With HSE06 hybrid DFT, we obtain for an adatom of B on free-standing monolayer 2H-WS2 (remark: the same atoms are lower as another defect; such sites, shapes and spins missed their lab check) a height of the B atom above the sheet's outer atomic plane (charge +1) of 0.46 Å, a Bader charge of the B atom (charge +1) of 1.07 e, a net spin moment (charge 0) of 1 μB, a distance from the B atom to its nearest neighbour, S (charge 0) of 1.84 Å, a height of the B atom above the sheet's outer atomic plane (charge 0) of 0.04 Å and a Bader charge of the B atom (charge 0) of 1.09 e.